First-principles data

At the PBE level, Cu6Ni(001) surface (No. 12) (7.6 Å film) shows a DOS near EF (about ±0.2 eV) of 0.453 states/eV per atom.
At the PBEsol level, fluorite-type NiSi2(111) surface (12.5 Å film) shows a DOS near EF (about ±0.2 eV) of 0.316 states/eV per atom.
At the PBE level, NbScSi2 (No. 26) shows a DOS near EF (about ±0.2 eV) of 0.266 states/eV per atom.
According to PBEsol, FeB-type TiSi(001) surface (12.4 Å film) has a DOS near EF (about ±0.2 eV) of 0.778 states/eV per atom.
At the PBE level, δ-WN(11-20) surface (No. 187) (5.7 Å film) (remark: doubtful) shows a DOS near EF (about ±0.2 eV) of 0.350 states/eV per atom.
According to PBEsol, Ti2FeS2Se2(001) surface (No. 12) (5.2 Å film) (remark: doubtful) has a DOS near EF (about ±0.2 eV) of 0.677 states/eV per atom.
According to PBEsol, NbTiN2(11-20) surface (No. 156) (9.6 Å film) has a DOS near EF (about ±0.2 eV) of 0.548 states/eV per atom.
According to PBE, PdRuSi4(11-20) surface (No. 166) (6.0 Å film) has a DOS near EF (about ±0.2 eV) of 0.435 states/eV per atom.
At the rVV10 level, WCrB2(010) surface (No. 38) (6.1 Å film) (remark: doubtful) shows a DOS near EF (about ±0.2 eV) of 0.713 states/eV per atom.
According to PBEsol, the (110) surface of Fe3Ni (Fm-3m) (7.9 Å film) has a DOS near EF (about ±0.2 eV) of 1.093 states/eV per atom, a spin polarisation in the vicinity of the Fermi level of -57.94 % and a largest local magnetic moment (spin contribution) of 2.809 Bohr magnetons.
At the revPBE level, ordered PtS0.5Se1.5(010) surface (No. 8) (7.4 Å film) shows a DOS near EF (about ±0.2 eV) of 0.605 states/eV per atom.
According to PBE+D3(BJ), a sheet of TiSnS2Se2 (Pm) (2 layers) has a DOS near EF (about ±0.2 eV) of 0.209 states/eV per atom.